DFT results

Q: What does DFT-r2SCAN give for a neutral O vacancy in orthorhombic SrSnO3 in Pnma (site 4c at 0.49 0.25 0.57, O-rich)?
A: The unrelaxed defect formation energy is 4.88 eV and the total magnetic moment change ΔM is 0.0 μB.